Simulation summary

crystal & space group & system & functional & calculated smallest direct gap [eV] \\
\hline
CdSe$_{4}$TeZn$_{4}$ & #160 & - & r²SCANh+SOC & 0.472 \\
RbSrAs & P4/nmm & - & DD-RSH-CAM & 1.899 \\
CsAlSe3 & Cc & -0.8% biaxial strain in the (001) plane & PBEsol+SOC & 1.809 \\
Ga$_{3}$In$_{3}$P$_{4}$Sb$_{2}$ & #8 & (001) biaxial strain, ε = -0.8% & r2SCAN & 0.400 \\